Simulation summary

According to RPBE, the (001) surface of MgNi14In4SbN4 (P21/m) has an E_ads(O) from RPBE of 0.16 eV, a RPBE-calculated adsorption energy E_ads for CO of -1.41 eV and an energy of adsorption of O minus that of CO using the Hammer–Hansen–Nørskov revised PBE (RPBE) functional of 1.57 eV.